{"compound": "gaseous Si(SH)4", "system": "name: tetrakis(sulfanyl)silane", "method": "ωB97X-D3(BJ)", "centre-to-ligand Si–S distance [Å]": 2.116, "smallest ∠(S–Si–S) [degrees]": 107, "maximum bond angle θ(S-Si-S) [degrees]": 116}